Calculated properties

| formula | space group | case | method | result |
|---|---|---|---|---|
| InGaO3 | Cm | +0.8% uniaxial strain along [001] | DFT (PBEsol) | maximum first-shell bond length around oxygen 2.183 Å; average lateral strain -0.373 % |
| VNbCN | P-6m2 | - | DFT (PBEsol) | speed of sound (shear waves, polycrystal) 4.065 km s⁻¹; Debye temperature (elastic) 603.0 K |